Simulation summary

compound & method & remark & log10 of the high-pressure rate constant in s⁻¹ (200 °C) & log10 of the high-pressure rate constant in s⁻¹ (300 °C) & log10 of the high-pressure rate constant in s⁻¹ (400 °C) \\
\hline
gas-phase reaction BH2(NiPr2) → BH2(NHiPr) + propene & transition-state theory on ωB97M-V//PBE0-D3(BJ) & not checked against measurements & -24.1 & -17.3 & -12.6 \\